[r2SCAN meta-GGA] Co3 Ni1 (#221), at the lattice parameters of MoCo3: density of states within about 0.2 eV of the Fermi level = 0.708 states/eV per atom, mean Fermi velocity = 4.024 10⁵ m/s, spin polarisation near the Fermi level = -67.24 %, largest spin moment on one atom = 2.002 μB
[LDA (VWN)] Hf1 Mo1 Ni1 Si2 (#119): density of states within about 0.2 eV of the Fermi level = 0.735 states/eV per atom
[BLYP] In3 Mg1 Sr2 (#8): density of states within about 0.2 eV of the Fermi level = 0.420 states/eV per atom
[GGA-PBEsol] ordered TiSi0.5Ge0.5 (#10): density of states within about 0.2 eV of the Fermi level = 0.586 states/eV per atom, mean Fermi velocity = 3.569 10⁵ m/s
[OFR2] Ga2 In1 (#166): density of states within about 0.2 eV of the Fermi level = 0.368 states/eV per atom, mean Fermi velocity = 11.03 10⁵ m/s
[r2SCAN+SOC] TiNiCuAl (P-6m2): density of states within about 0.2 eV of the Fermi level = 0.596 states/eV per atom
[GGA-PBEsol] As1 In2 N1 (#115), ε_biax = -0.8% in the (001) plane: density of states within about 0.2 eV of the Fermi level = 0.223 states/eV per atom, mean Fermi velocity = 3.071 10⁵ m/s, energy relative to the unstrained cell = 0.788 meV/atom, mean in-plane stress, positive in tension = -0.705 GPa
[v2-sregTM] Nb4N5 (I4/m): density of states within about 0.2 eV of the Fermi level = 0.216 states/eV per atom